{"compound": "ordered W₀.₅Mo₀.₅Se₁.₅Te₀.₅", "system": "2D sheet, +0.75% uniaxial strain along a shortest lattice vector", "method": "PBEsol", "lateral strain ε_lat (in-plane) [%]": -0.142}
{"compound": "WReS4", "system": "sheet, -2% uniaxial strain in its plane, at right angles to a shortest lattice vector", "method": "LDA", "lateral strain ε_lat (in-plane) [%]": 0.533}
{"compound": "GeSe", "system": "2D sheet, +0.8% uniaxial strain along a shortest lattice vector", "method": "PBEsol", "lateral strain ε_lat (in-plane) [%]": -0.556}
{"compound": "SbVSe4", "system": "sheet, +0.8% uniaxial strain in its plane, at right angles to a shortest lattice vector", "method": "PBEsol", "lateral strain ε_lat (in-plane) [%]": -0.504}
{"compound": "Ti2S3Se", "system": "sheet, -2% uniaxial strain along a shortest lattice vector", "method": "LDA", "lateral strain ε_lat (in-plane) [%]": 0.685}
{"compound": "ZnSnSSe", "system": "2D sheet, +1% uniaxial strain in its plane, at right angles to a shortest lattice vector", "method": "PBEsol", "lateral strain ε_lat (in-plane) [%]": -0.281}
{"compound": "ordered Sb₂S₁.₅Se₀.₅Te", "system": "2D sheet, +1.2% uniaxial strain in its plane, at right angles to a shortest lattice vector", "method": "PBEsol", "lateral strain ε_lat (in-plane) [%]": -0.265}
{"compound": "HfZrSe4", "system": "sheet, +2.4% uniaxial strain in its plane, at right angles to a shortest lattice vector", "method": "PBEsol", "lateral strain ε_lat (in-plane) [%]": -0.414}
{"compound": "ordered W₀.₅Mo₀.₅S₂", "system": "2D sheet, -0.75% uniaxial strain in its plane, at right angles to a shortest lattice vector", "method": "PBEsol", "lateral strain ε_lat (in-plane) [%]": 0.166}
{"compound": "InAgI₂", "system": "2D sheet, +1.6% uniaxial strain along a shortest lattice vector", "method": "PBE", "lateral strain ε_lat (in-plane) [%]": -0.101}
{"compound": "SnTaSe₄", "system": "2D sheet, -1.5% uniaxial strain along a shortest lattice vector", "method": "PBEsol", "lateral strain ε_lat (in-plane) [%]": 0.444}